Relaxed structures from a DFT study of the aqueous equilibrium [WO3(OH)]⁻ + C3H6O3 ⇌ [WO2(C3H4O3)(OH)(H2O)]⁻; ligand, in any protonation state: L-lactate

They can include metastable forms and fragments. Learned potentials proposed many of the starting structures.

A dissolved species (3 C, 7 H, 7 O and 1 W atoms, charge -1, singlet), relaxed in B3LYP-D4 in a continuum of water:
18
pbc="F F F"
W 0.558 1.496 1.03
O -0.22 -0.277 1.199
C 0.123 -1.386 0.395
C -1.121 -2.06 -0.175
C 1.088 -0.912 -0.699
O 1.392 0.344 -0.616
O 1.528 -1.679 -1.558
H 0.686 -2.112 1.012
H -1.775 -2.388 0.646
H -1.679 -1.364 -0.819
H -0.837 -2.943 -0.767
O -0.653 2.363 1.951
O 1.181 2.947 -0.097
O 1.914 1.337 2.116
O -1.2 1.606 -0.709
H 1.787 2.722 -0.819
H -0.862 1.336 -1.579
H -1.908 0.97 -0.514

A dissolved species (3 C, 5 H, 6 O and 1 W atoms, charge -1, singlet), relaxed in B3LYP-D4 in a continuum of water:
15
pbc="F F F"
W 0.326 0.346 1.915
O -0.675 0.506 0.224
C -0.61 -0.446 -0.817
C -0.064 0.167 -2.102
C 0.257 -1.607 -0.328
O 0.745 -1.412 0.864
O 0.47 -2.616 -0.997
H -1.621 -0.853 -1
H -0.71 1 -2.417
H -0.046 -0.583 -2.906
H 0.958 0.547 -1.945
O -0.161 -0.578 3.311
O -0.501 2.014 2.399
O 2.024 0.742 1.997
H -0.392 2.773 1.802

A dissolved species (3 C, 7 H, 7 O and 1 W atoms, charge -1, singlet), relaxed in B3LYP-D4 in a continuum of water:
18
pbc="F F F"
W 2.099 -0.123 0.124
O -0.044 -0.224 -0.871
C -1.149 0.374 -0.169
C -2.354 -0.556 -0.174
C -0.673 0.724 1.246
O 0.577 0.546 1.499
O -1.485 1.164 2.066
H -1.398 1.33 -0.658
H -2.652 -0.77 -1.21
H -3.201 -0.082 0.341
H -2.113 -1.503 0.333
O 1.468 -1.883 0.712
O 1.895 1.789 -0.332
O 2.738 -0.565 -1.439
O 3.47 -0.058 1.195
H -0.073 0.008 -1.813
H 0.625 -2.189 0.343
H 2.27 2.019 -1.195

A dissolved species (3 C, 7 H, 7 O and 1 W atoms, charge -1, singlet), relaxed in B3LYP-D4 in a continuum of water:
18
pbc="F F F"
W 0.61 1.355 1.063
O -0.242 -0.394 1.195
C 0.086 -1.512 0.398
C -1.163 -2.161 -0.188
C 1.074 -1.058 -0.682
O 1.409 0.189 -0.587
O 1.506 -1.829 -1.542
H 0.627 -2.249 1.022
H -1.836 -2.473 0.624
H -1.697 -1.453 -0.841
H -0.89 -3.05 -0.775
O -0.633 2.182 1.981
O 1.405 2.813 0.048
O 1.937 1.168 2.175
O -1.035 1.576 -0.714
H 1.006 3.052 -0.803
H -1.456 2.45 -0.763
H -0.71 1.394 -1.611

A dissolved species (3 C, 7 H, 7 O and 1 W atoms, charge -1, singlet), relaxed in B3LYP-D4 in a continuum of water:
18
pbc="F F F"
W -0.987 1.341 0.011
O 0.481 0.497 0.902
C 1.233 -0.594 0.403
C 1.41 -1.655 1.482
C 0.536 -1.134 -0.858
O -0.503 -0.463 -1.214
O 0.98 -2.123 -1.454
H 2.222 -0.217 0.083
H 0.433 -2.055 1.795
H 1.914 -1.219 2.356
H 2.027 -2.481 1.1
O -2.175 1.805 -1.44
O -1.332 2.574 1.176
O 0.413 2.214 -1.073
O -2.329 0.113 0.719
H 0.129 2.641 -1.894
H -2.447 -0.726 0.247
H -2.007 1.483 -2.339

A dissolved species (3 C, 7 H, 7 O and 1 W atoms, charge -1, singlet), relaxed in B3LYP-D4 in a continuum of water:
18
pbc="F F F"
W 2.088 -0.126 0.104
O -0.055 -0.163 -0.903
C -1.164 0.379 -0.162
C -2.33 -0.6 -0.157
C -0.675 0.716 1.252
O 0.574 0.521 1.496
O -1.478 1.151 2.082
H -1.463 1.333 -0.626
H -2.65 -0.802 -1.19
H -3.18 -0.177 0.395
H -2.033 -1.549 0.317
O 1.432 -1.895 0.637
O 1.909 1.803 -0.289
O 2.719 -0.526 -1.475
O 3.464 -0.118 1.171
H -0.07 0.158 -1.819
H 0.573 -2.17 0.283
H 2.339 2.064 -1.117

A dissolved species (3 C, 5 H, 6 O and 1 W atoms, charge -1, singlet), relaxed in B3LYP-D4 in a continuum of water:
15
pbc="F F F"
W 1.762 -0.383 -0.81
O -0.2 -0.188 -0.776
C -0.897 0.56 0.199
C -1.933 -0.291 0.926
C 0.139 1.146 1.159
O 1.36 0.805 0.86
O -0.156 1.863 2.112
H -1.397 1.416 -0.291
H -1.446 -1.13 1.446
H -2.477 0.318 1.662
H -2.657 -0.692 0.201
O 2.768 0.861 -1.507
O 2.718 -1.467 0.167
O 1.477 -1.564 -2.301
H 0.939 -1.255 -3.048

A dissolved species with 12 outer waters (3 C, 31 H, 19 O and 1 W atoms, charge -1, singlet), relaxed in B3LYP-D4 in a continuum of water:
54
pbc="F F F"
W -0.03 0.861 1.505
O -0.564 -1.038 1.276
C 0.191 -1.979 0.538
C -0.682 -2.799 -0.406
C 1.287 -1.224 -0.207
O 1.333 0.029 0.024
O 2.088 -1.804 -0.972
H 0.711 -2.656 1.243
H -1.434 -3.358 0.169
H -1.197 -2.143 -1.124
H -0.063 -3.52 -0.959
O -1.543 1.353 2.269
O 0.729 2.506 0.882
O 1.07 0.649 2.837
O -1.2 1.077 -0.46
H 0.467 2.953 0.024
H -2.083 0.64 -0.545
H -0.748 1.053 -1.338
O -3.715 0.047 -0.454
H -3.649 -0.662 0.235
H -4.111 -0.365 -1.236
O 4.421 -0.38 -0.034
H 5.216 -0.41 -0.588
H 3.726 -0.825 -0.561
O 0.084 1.347 -2.828
H -0.441 1.267 -3.638
H 0.912 0.824 -2.987
O 3.007 -4.23 -0.022
H 2.266 -4.743 0.333
H 2.59 -3.444 -0.444
O -2.533 4.342 -0.763
H -3.12 4.398 -1.532
H -2.958 3.673 -0.166
O 4.267 -2.514 1.88
H 3.836 -3.173 1.295
H 4.389 -1.736 1.296
O 2.377 -0.087 -3.169
H 2.376 -0.615 -3.982
H 2.362 -0.744 -2.438
O -3.692 2.51 0.94
H -3.912 1.737 0.382
H -2.937 2.175 1.476
O 0.094 3.765 -1.381
H 0.108 3.008 -2.005
H -0.863 3.955 -1.224
O -3.196 -1.634 1.614
H -2.219 -1.481 1.532
H -3.315 -2.591 1.523
O 3.582 2.299 0.604
H 2.607 2.316 0.695
H 3.805 1.374 0.371
O -3.427 0.047 3.867
H -2.754 0.621 3.443
H -3.515 -0.67 3.206

A dissolved species with 12 outer waters (3 C, 31 H, 19 O and 1 W atoms, charge -1, singlet), relaxed in B3LYP-D4 in a continuum of water:
54
pbc="F F F"
W -0.159 0.358 1.174
O -0.532 -1.556 1.252
C 0.128 -2.54 0.487
C -0.857 -3.372 -0.33
C 1.161 -1.829 -0.389
O 1.17 -0.553 -0.262
O 1.926 -2.449 -1.148
H 0.695 -3.201 1.168
H -1.583 -3.848 0.344
H -1.398 -2.739 -1.049
H -0.323 -4.161 -0.879
O -1.644 0.808 2.006
O 0.322 2.018 0.296
O 1.106 0.472 2.388
O -1.408 0.166 -0.764
H -0.383 2.534 -0.177
H -2.223 0.717 -0.873
H -0.858 0.351 -1.57
O -4.143 -0.327 1.935
H -4.141 -0.985 1.223
H -3.219 0.015 1.962
O -2.681 3.425 1.836
H -2.278 2.549 2.012
H -2.3 3.675 0.969
O -1.607 3.559 -0.789
H -1.402 4.236 -1.451
H -2.332 3.004 -1.164
O 4.498 -1.529 1.027
H 5.397 -1.545 1.387
H 4.265 -0.569 0.967
O -5.01 2.136 0.943
H -4.839 1.244 1.325
H -4.288 2.691 1.323
O 2.541 -1.927 3.015
H 3.252 -1.875 2.338
H 2.01 -1.123 2.849
O 0.16 0.712 -2.929
H 0.958 1.155 -2.569
H -0.242 1.364 -3.523
O 2.343 1.922 -1.476
H 1.618 2.034 -0.805
H 2.597 2.816 -1.749
O 2.367 -5.168 -0.88
H 2.157 -4.209 -0.967
H 1.512 -5.585 -0.701
O 3.636 1.081 1.038
H 3.346 1.357 0.147
H 2.801 0.93 1.525
O -3.557 1.748 -1.292
H -4.202 1.882 -0.544
H -4.079 1.537 -2.08
O 3.547 -0.51 -2.45
H 3.017 -1.213 -2.017
H 3.154 0.319 -2.112
